Calculated properties

Calculations on NiPt7Al4 in Pm with GGA-PBEsol yield a polycrystalline longitudinal sound velocity of 4.546 km s⁻¹, a transverse elastic wave velocity in the polycrystal of 2.088 km s⁻¹ and a Debye temperature from elastic constants of 290.2 K.
Calculations on Sr₄Ca₄Si₃Ge in I4mm, no. 107 with optPBE-vdW yield a polycrystalline longitudinal sound velocity of 4.503 km s⁻¹, a transverse elastic wave velocity in the polycrystal of 2.595 km s⁻¹ and a Debye temperature from elastic constants of 272.0 K.